- OH-covered m-HfO2(-111) (terminal hydroxyls: 2.3 nm⁻², bridging hydroxyls: 2.3 nm⁻²), MoO2Cl2 adsorbed on a full inhibitor layer of butanethiol (bound by BuSH + OH* → C4H9S* + H2O; 3.8 per nm²), 1.31 nm² cell: transition-state theory on HSE06-D3(BJ)//r2SCAN+rVV10 (remark: not checked against measurements; with estimated vibrations) Arrhenius activation energy of molecular desorption at 400 °C 1.28 eV, log10 of the molecular desorption rate constant in s⁻¹ at 250 °C 4.7, log10 of the molecular desorption rate constant in s⁻¹ at 400 °C 7.5, log10 of the molecular desorption rate constant in s⁻¹ at 550 °C 9.2
- bare (110) face of tungsten, AlCl3 adsorbed on a full inhibitor layer of aniline (bound by aniline → C6H6N* + ½ H2; 2.7 per nm²), less one molecule per cell,, 1.48 nm² cell: transition-state theory on r2SCAN+rVV10 (remark: not checked against measurements; with estimated vibrations) Arrhenius activation energy of molecular desorption at 250 °C 3.23 eV, log10 of the desorption prefactor of the molecularly adsorbed species in s⁻¹ at 250 °C 16.7, log10 of the molecular desorption rate constant in s⁻¹ at 150 °C -21.8, log10 of the molecular desorption rate constant in s⁻¹ at 250 °C -14.4, log10 of the molecular desorption rate constant in s⁻¹ at 350 °C -9.4
- bare (100) face of TiN, tricarbonyl(trimethylenemethane)ruthenium adsorbed on a full inhibitor layer of dichlorodimethylsilane (bound by SiMe2Cl2 → SiC2H6Cl* + Cl*; 1.7 per nm²), less one molecule per cell,, 1.78 nm² cell: transition-state theory on optB88-vdW//r2SCAN+rVV10 (remark: not checked against measurements; its electronic state is in doubt; with estimated vibrations) Arrhenius activation energy of molecular desorption at 250 °C 1.17 eV, log10 of the molecular desorption rate constant in s⁻¹ at 150 °C 5.3, log10 of the molecular desorption rate constant in s⁻¹ at 250 °C 8.0, log10 of the molecular desorption rate constant in s⁻¹ at 350 °C 9.8
- amorphous SiO2 surface bearing 4.1 OH groups per nm², MoO2Cl2 adsorbed on a full inhibitor layer of phenylphosphonic acid (bound by PhPO3H2 + OH* → PC6H6O3* + H2O; 3.4 per nm²), less one molecule per cell,, 1.45 nm² cell: transition-state theory on r2SCAN+rVV10 (remark: not checked against measurements; one patch of a glass that a learned potential made; the slab has a lower form; with estimated vibrations) Arrhenius activation energy of molecular desorption at 400 °C 1.36 eV, log10 of the desorption prefactor of the molecularly adsorbed species in s⁻¹ at 400 °C 18.1, log10 of the molecular desorption rate constant in s⁻¹ at 250 °C 5.0, log10 of the molecular desorption rate constant in s⁻¹ at 400 °C 7.9, log10 of the molecular desorption rate constant in s⁻¹ at 550 °C 9.8
- bare (0001) face of ruthenium, triisobutylaluminium adsorbed on a full inhibitor layer of (dimethylamino)trimethylsilane (bound by SiMe3(NMe2) → SiC5H14N* + ½ H2; 1.9 per nm²), less one molecule per cell,, 1.57 nm² cell: transition-state theory on optB88-vdW//r2SCAN+rVV10 (remark: not checked against measurements; with estimated vibrations) Arrhenius activation energy of molecular desorption at 250 °C 2.36 eV, log10 of the molecular desorption rate constant in s⁻¹ at 150 °C -8.6, log10 of the molecular desorption rate constant in s⁻¹ at 250 °C -3.2, log10 of the molecular desorption rate constant in s⁻¹ at 350 °C 0.4